When Ge3Si2 (R-3m) ((0001) biaxial strain, ε∥ = +4.5%, ε⊥ = 0) is calculated with r2SCAN, the nearest-neighbor distance averaged over all atoms is 2.442 Å, the minimum distance from Ge to its nearest neighbors is 2.425 Å and the longest center-to-vertex distance in the Ge coordination polyhedron is 2.513 Å.
We ran r2SCAN on FeBaSeO6 (P312) (lattice parameters set to BaFeTeO6 values) and found that its nearest-neighbor distance averaged over all atoms is 1.964 Å and its average Se-site bond length (6 nearest neighbors) is 1.853 Å.
We ran r2SCAN on Ni7Fe (Fm-3m) (lattice parameters set to FePd7 values) and found that its nearest-neighbor distance averaged over all atoms is 2.749 Å and its average Ni-site bond length (12 nearest neighbors) is 2.749 Å.
When Ga2Pd2CaSr (P-3m1) (lattice parameters set to SrCaAu2Ga2 values) is calculated with r2SCAN, the nearest-neighbor distance averaged over all atoms is 2.849 Å and the average Pd-site bond length (3 nearest neighbors) is 2.641 Å.
We ran HSE06 on WO3 (P4/nmm) (-3.6% biaxial strain in the (100) plane, other dimensions held) and found that its nearest-neighbor distance averaged over all atoms is 1.791 Å, its minimum distance from W to its nearest neighbors is 1.727 Å and its longest center-to-vertex distance in the W coordination polyhedron is 1.856 Å.
We ran r²SCAN+D3(BJ) on Ga4TeS3 (P3m1) (-2.25% biaxial strain in the (0001) plane, other dimensions held) and found that its nearest-neighbor distance averaged over all atoms is 2.375 Å, its minimum distance from Ga to its nearest neighbors is 2.337 Å and its longest center-to-vertex distance in the Ga coordination polyhedron is 2.550 Å.
When ZnCd2Se3 (P3m1) (-3% uniaxial strain along [0001], other dimensions held) is calculated with HSE06, the nearest-neighbor distance averaged over all atoms is 2.536 Å, the minimum distance from Cd to its nearest neighbors is 2.604 Å and the longest center-to-vertex distance in the Cd coordination polyhedron is 2.618 Å.
When CdFe2Y3 (P4/mmm) (lattice parameters set to Y3Fe2Zn values) is calculated with PBEsol, the nearest-neighbor distance averaged over all atoms is 2.905 Å and the average Cd-site bond length (14 nearest neighbors) is 3.269 Å.
When SnSi3 (R3m) (on the lattice of GeSi3) is calculated with r2SCAN, the nearest-neighbor distance averaged over all atoms is 2.321 Å and the average Sn-site bond length (4 nearest neighbors) is 2.451 Å.
We ran r2SCAN on In2O3 (indium oxide) (C2/m) (lattice parameters set to Sc2O3 values) and found that its nearest-neighbor distance averaged over all atoms is 2.077 Å and its average In-site bond length (first coordination sphere) is 2.162 Å.
When CrPbF6 (R-3) (lattice parameters set to PbMoF6 values) is calculated with PBEsol, the nearest-neighbor distance averaged over all atoms is 1.908 Å and the average Cr-site bond length (6 nearest neighbors) is 1.830 Å.
We ran PBEsol on Bi2TmO4Br (P4/mmm) ((001) biaxial strain, ε∥ = +1.5%, ε⊥ = 0) and found that its nearest-neighbor distance averaged over all atoms is 2.412 Å, its minimum distance from O to its nearest neighbors is 2.243 Å and its longest center-to-vertex distance in the O coordination polyhedron is 2.375 Å.
We ran r2SCAN on AlCu2Hf (Fm-3m) (lattice parameters set to TiCu2Al values) and found that its nearest-neighbor distance averaged over all atoms is 2.590 Å and its average Hf-site bond length (8 nearest neighbors) is 2.590 Å.
When NbHf2VC4 (Cmmm) (lattice parameters set to VTa2NbC4 values) is calculated with r2SCAN, the nearest-neighbor distance averaged over all atoms is 2.182 Å and the average Hf-site bond length (6 nearest neighbors) is 2.201 Å.
We ran r2SCAN on Cd3GeN (Pm-3m) (on the lattice of Mg3GeN) and found that its nearest-neighbor distance averaged over all atoms is 2.290 Å and its average Cd-site bond length (2 nearest neighbors) is 2.115 Å.
When Bi2HfBa (R-3m) ((0001) biaxial strain, ε∥ = +2%, ε⊥ = 0) is calculated with r2SCAN, the nearest-neighbor distance averaged over all atoms is 3.189 Å, the minimum distance from Ba to its nearest neighbors is 3.553 Å and the longest center-to-vertex distance in the Ba coordination polyhedron is 3.553 Å.
We ran r²SCAN+rVV10 on Bi2Sn2STe4 (R3m) (lattice parameters set to Ge2Bi2STe4 values) and found that its nearest-neighbor distance averaged over all atoms is 2.937 Å and its average Sn-site bond length (3 nearest neighbors) is 2.803 Å.
When GeC (P63mc) (on the lattice of SiC) is calculated with r2SCAN, the nearest-neighbor distance averaged over all atoms is 1.884 Å and the average Ge-site bond length (4 nearest neighbors) is 1.886 Å.
When CdAu2Zr3 (P4/mmm) (lattice parameters set to Zr3Au2In values) is calculated with r2SCAN, the nearest-neighbor distance averaged over all atoms is 3.001 Å and the average Cd-site bond length (12 nearest neighbors) is 3.135 Å.
When SnLiCsF6 (P312) (lattice parameters set to CsLiTiF6 values) is calculated with r2SCAN, the nearest-neighbor distance averaged over all atoms is 2.079 Å and the average Sn-site bond length (6 nearest neighbors) is 1.971 Å.
When Al3CoTi2 (R-3m) (lattice parameters set to Ti2AgAl3 values) is calculated with r2SCAN, the nearest-neighbor distance averaged over all atoms is 2.685 Å and the average Co-site bond length (6 nearest neighbors) is 2.551 Å.
We ran PBEsol on VZrCN (R-3m) (on the lattice of VTiCN) and found that its nearest-neighbor distance averaged over all atoms is 2.063 Å and its average Zr-site bond length (6 nearest neighbors) is 2.168 Å.
When ZrNbN (P4/nmm) (lattice parameters set to NbMoN values) is calculated with r2SCAN, the nearest-neighbor distance averaged over all atoms is 2.109 Å and the average Zr-site bond length (first coordination sphere) is 2.152 Å.
When HfZr2Ni (P4/mmm) (on the lattice of HfZr2Pd) is calculated with r2SCAN, the nearest-neighbor distance averaged over all atoms is 2.919 Å and the average Ni-site bond length (8 nearest neighbors) is 2.833 Å.
When BaO2 (Cmcm) (-3.6% uniaxial strain along [010], other dimensions held) is calculated with PBEsol, the nearest-neighbor distance averaged over all atoms is 1.832 Å, the minimum distance from O to its nearest neighbors is 1.469 Å and the longest center-to-vertex distance in the O coordination polyhedron is 1.469 Å.
When La3CdO (Pm-3m) (+2% strain along [110], no Poisson relaxation) is calculated with r2SCAN, the nearest-neighbor distance averaged over all atoms is 2.763 Å, the minimum distance from La to its nearest neighbors is 2.542 Å and the longest center-to-vertex distance in the La coordination polyhedron is 2.567 Å.
We ran r2SCAN on Co3TaS4 (P-43m) (lattice parameters set to VCo3S4 values) and found that its nearest-neighbor distance averaged over all atoms is 2.254 Å and its average Ta-site bond length (4 nearest neighbors) is 2.315 Å.
When half-Heusler CuMgSb (F-43m) (lattice parameters set to MgRhSb values) is calculated with r2SCAN, the nearest-neighbor distance averaged over all atoms is 2.685 Å and the average Cu-site bond length (8 nearest neighbors) is 2.685 Å.
When HfAg3NaS4 (P-43m) (strained +3.38% in shear between [001] and [110]) is calculated with r2SCAN, the nearest-neighbor distance averaged over all atoms is 2.519 Å, the minimum distance from S to its nearest neighbors is 2.414 Å and the longest center-to-vertex distance in the S coordination polyhedron is 2.887 Å.
We ran HSE06 on In3AlS2Se4 (Cm) (lattice parameters set to AlGa3S2Se4 values) (remark: doubtful: two programs disagree under PBEsol) and found that its nearest-neighbor distance averaged over all atoms is 2.369 Å.
We ran r2SCAN on CdZnBa4 (Cmmm) ((001) biaxial strain, ε∥ = -4.5%, ε⊥ = 0) and found that its nearest-neighbor distance averaged over all atoms is 3.432 Å, its minimum distance from Ba to its nearest neighbors is 3.425 Å and its longest center-to-vertex distance in the Ba coordination polyhedron is 4.131 Å.
When CuNi (Pmma) (lattice parameters set to PtCu values) is calculated with r2SCAN, the nearest-neighbor distance averaged over all atoms is 2.587 Å and the average Ni-site bond length (12 nearest neighbors) is 2.669 Å.